First-principles data

| formula | space group | method | vibrational contribution to the free energy at 50 K [meV atom⁻¹] | vibrational contribution to the free energy at 100 K [meV atom⁻¹] | vibrational contribution to the free energy at 200 K [meV atom⁻¹] | vibrational contribution to the free energy at 298 K [meV atom⁻¹] | vibrational contribution to the free energy at 600 K [meV atom⁻¹] | vibrational contribution to the free energy at 1000 K [meV atom⁻¹] |
|---|---|---|---|---|---|---|---|---|
| SmNaS₂ | R3̄m | r2SCAN | 32 | 28 | 10 | -19 | -150 | -383 |